## Pb2HfO4 [P21/c, no. 14]
DFT-HSE06 results
calculated E_g^dir: 3.78 eV

## RbAuH2 [I4/mcm, no. 140]
DFT-HSE06 results
calculated E_g^dir: 3.34 eV

## Ba2PbWO6 [R-3, no. 148]
DFT-HSE06 results
calculated E_g^dir: 3.02 eV

## ThS2 [Fm-3m, no. 225]
DFT-r2SCAN results
calculated E_g^dir: 3.01 eV

## K4B10O15(OH)4 [C2/c, no. 15]
DFT-HSE06 results
calculated E_g^dir: 7.01 eV

## CaLa2GeI4 [P-3m1, no. 164]
DFT-HSE06 results
calculated E_g^dir: 0.79 eV

## ZnBe4S5 [Cmc21, no. 36]
DFT-HSE06 results
calculated E_g^dir: 4.93 eV
crystal density: 2.84 g/cm^3
E_compound − E_competing phases: 22 meV atom⁻¹

## LiBiS2 [R-3m, no. 166]
DFT-HSE06 results
calculated E_g^dir: 2.02 eV

## Cs3OCl [P63/mmc, no. 194]
DFT-HSE06 results
calculated E_g^dir: 3.19 eV

## LiRhS2 [R-3m, no. 166]
DFT-HSE06 results
calculated E_g^dir: 2.23 eV

## RbKTeSe2 [Cm, no. 8]
DFT-HSE06 results
calculated E_g^dir: 1.70 eV
crystal density: 3.84 g/cm^3

## phenakite-type Be2GeO4
DFT-HSE06 results
calculated E_g^dir: 6.25 eV

## ZrRuTe [F-43m, no. 216]
DFT-HSE06 results
calculated E_g^dir: 1.75 eV

## LiBTe2 [I-42d, no. 122]
r2SCAN+rVV10 results
calculated E_g^dir: 1.48 eV

## Sm4O4S3 [Amm2]
DFT-HSE06 results
remark: 4f levels left out
calculated E_g^dir: 3.19 eV

## zinc-blende ZnS [F-43m]
DFT-HSE06 results
calculated E_g^dir: 3.37 eV
measured: band gap = 3.6 eV (β, 0 K)